* SiO2/Si(110) stack, Si atom (bonded to 3 Si at 2.33 to 2.38 Å; 2.1 Å from the defect's centre; 3.0 Å into the Si from the interface) at a Si vacancy (charge -2; 2.9 Å into the Si from the interface) in a stack: HSE06 ΔSCF (remark: atoms' shifts narrowly missed their lab check; one small model of the interface; the frozen core made Si's shifts 12% too large in test molecules) core-level Si 2p binding-energy shift (relative to the mean line inside the Si without the defect) -1.40 eV